DFT results

Within r²SCAN+rVV10//rev-vdW-DF2, the reaction Mo(CH2CHCH2)Cp(CO)2* → Mo(CH2CHCH)Cp(CO)2* + H* on Mo(110) precovered with 9.1 NH per nm² (1.75 nm² cell) (remark: the same calculation in rev-vdW-DF2 missed its lab check on clean surfaces' barriers; the layer has a lower arrangement that the search missed; the layer rearranges into a higher form than its reference, and a lower one may exist; it binds differently on the clean surface) is found to have a ΔE$_{TS}$ relative to the clean surface (gas-phase reference for both) of 2.29 eV.
Within rev-vdW-DF2, Cl on PtSi(011) (b < a < c), Si-terminated and precovered with 10.1 F adatoms/nm² (1.58 nm² cell) (remark: the surface itself rearranges; the layer rearranges into a higher form than its reference, and a lower one may exist; an adsorbed state may be short-lived; the layer has a lower arrangement that the search missed; may include a further rebuilding of the surface) is found to have an adsorbate net charge from Bader charge analysis of -0.67 e, a ΔΦ (after minus before adsorption) of -0.27 eV and a highest unscaled harmonic adsorbate frequency ω$_{max}$ of 358 cm⁻¹.
The Mo interstitial in cubic BN (neutral) was studied in DFT (PBEsol) (remark: from a small supercell, whose images affect the defect strongly), where its d$_{NN}$(Mo–B) equals 1.88 Å, its bond-stretching force constant k between Mo and its nearest B neighbor equals 27.9 eV/Å², its distance from Mo to each of its 2nd to 3rd closest B neighbors equals 1.91 Å, its Mo–B stretching force constant for the 2nd to 3rd nearest B atoms equals 22.4 eV/Å², its d(Mo–B) for the 4th nearest B atom equals 1.94 Å and its Mo–B stretching force constant for the 4th nearest B atom equals 19.2 eV/Å².
Within HSE06 hybrid DFT, a Ti dopant on a Mg site next to a Na dopant on a Mg site in MgO (Fm-3m) (charge 0, spin 1/2, about Cs symmetry, nucleus: Ti with 6 O at 1.98 to 2.12 Å, part of the defect and with the most spin) (remark: transition-metal guests' couplings missed their lab check; the orbital term is left out, and may be large) is found to have a ⁴⁷Ti anisotropic hyperfine coupling b (A∥ = a + 2b) of 17.6 MHz.
Within HSE06 hybrid DFT, B on Si's site next to Y on Hf's site in HfSiO4 (I41/amd) (in its lowest form at each charge) (remark: the pair may not be bound; not checked against measurements) is found to have a lowest diagonal component of the elastic dipole tensor in its principal axes, for charge state -2 and a Fermi level at the valence band edge (positive if it swells the crystal) of 2.0 eV, a middle of the three eigenvalues of the elastic dipole P, charge state q = -2, Fermi level pinned at the VBM, P > 0 for expansion of 5.3 eV and an elastic dipole tensor, max. principal value (q = -2, E$_F$ at VBM, > 0 for expansion) of 5.5 eV.
Within PBEsol on HSE06 geometries, a Ge dopant on a Zr site next to a Ge dopant on a Zr site in baddeleyite (ZrO$_2$) (charge -1, spin 1/2, about C1 symmetry, nucleus: Zr with 7 O at 2.05 to 2.27 Å, 3.64 Å from the atom with the most spin) (remark: this charge is never the stable one; the isotropic part is numerically unsure by about 3 MHz; the isotropic part lacks core polarization) is found to have an a$_{iso}$(⁹¹Zr) of -5.29 MHz.
Within LC-ωPBE-D3(BJ)/SMD//B3LYP-D4, H$_3$PO$_4$-assisted hydrolysis of the Si–O bond in the SiO$_2$ cluster model Si(OSiH$_3$)(OH)$_2$-OH in aqueous solution (3 further explicit waters, etchant at 1 mol/L, associative path) (remark: this method missed its lab check) is found to have a Δ‡G at 25 °C (greatest increase from the reactants or any preceding local minimum) of 77.0 kJ/mol and a log10 of the pseudo-first-order Eyring rate constant per bond in s⁻¹ at 25 °C and 1 mol/L etchant of -0.7.
The B step (close-packed, with a triangular microfacet) on the Ti-ended (111) surface of TiN (Fm-3m) (unreconstructed, one layer high, from the vicinal (332) surface with terraces 13.8 Å wide, lowest-energy edge termination in PBEsol at midway chemical potentials, whose least coordinated atom is Ti with 3 neighbours, with 0.67 more N atoms per period than the crystal and its terraces would have) was studied in RPBE on rescaled PBEsol geometries (remark: the same calculation in r2SCAN+rVV10 missed its lab check; the unreconstructed terrace may be unstable against steps), where its step formation energy per period at chemical potentials midway between the elemental limits equals -532 meV, its step line energy at the midpoint of the chemical potential range bounded by the pure elements equals -175.7 meV/Å, its E$_{step}$ per period (Ti-rich, μ_Ti = μ of pure Ti) equals 491 meV and its E$_{step}$ per period (N-rich, μ_N = μ of pure N) equals -1555 meV.
Within HSE06-D3(BJ)//r²SCAN+rVV10, the ligand transfer F* + SiHCl3 → Cl* + SiHFCl2, which hands Cl to a top Zn atom (originally bonded to 4 F and 1 O) on fluorinated wurtzite ZnO(10-10), with 11.9 F per nm² (1.34 nm² cell) (remark: r2SCAN+rVV10 missed its lab check on barriers; a higher saddle may lie on the way; the by-product is still bonded; the saddle covers only a later part of the step; the saddle covers only part of the step; the surface is metastable, as it has a lower form) is found to have an energy barrier of the back reaction from the adsorbed products of 0.14 eV.
Within r²SCAN+rVV10, the reaction HF(g) → F(surface) + 1/2 H2(g) on initially bare Si(100), with buckled dimers (p(2×2)), after adsorbing 13.5 F per nm² (1.18 nm² cell) (remark: this method missed its lab check on metals; a rebuilt layer, which a real surface needn't reach) is found to have an average ΔE of reaction over the coverage range from zero to the present coverage of -1.74 eV.
Within r²SCAN on HSE06 geometries, As on Ge's site next to N on O's site in rutile GeO2 (P42/mnm) (charge +1, spin 1/2, about Cs symmetry, nucleus: O with 3 Ge at 1.87 to 1.91 Å, 2.69 Å from the atom with the most spin, mean of 2 alike) (remark: in a test radical the isotropic part was over 25% off the all-electron value) is found to have a ¹⁷O A$_{iso}$ of -5.79 MHz and an electron–nuclear dipolar coupling constant T for ¹⁷O (A∥ = A$_{iso}$ + 2T) of -4.02 MHz.
A La dopant on a Hf site next to an Al dopant on a Zr site in ordered Hf$_{0.5}$Zr$_{0.5}$O$_2$ (Pc) (polar orthorhombic phase, Hf and Zr in alternate (001) planes, charge -1, spin 1/2, about C1 symmetry, nucleus: Hf with 7 O at 2.05 to 2.20 Å, 3.27 Å from the atom with the most spin) was studied in PBEsol on HSE06 geometries (remark: this charge is never the stable one), where its net unpaired spin inside the atomic Voronoi polyhedron equals -0.003 electrons.